{"formula": "bare RuAl(110)", "case": "surface Ru atom (bonded to 6 Al and 4 Ru, and to Cl of the adsorbate; 0.1 Å above the adsorbate-free surface's top heavy atom; one of 3 alike) beside reacted GaCl3 (split into ClGa (on Ru) and 2 × Cl (on Al and Ru)), coverage 1.00 per nm²", "xc": "r²SCAN ΔSCF on r²SCAN+rVV10 geometries", "remark": "its lab check passed, but had no case like this; other products may be lower", "Ru 3d5/2 CLS relative to the substrate component [eV]": -0.02, "ΔBE_initial(Ru 3d5/2) vs. substrate peak [eV]": 0.12, "ΔBE_final(Ru 3d5/2) vs. substrate peak [eV]": -0.14}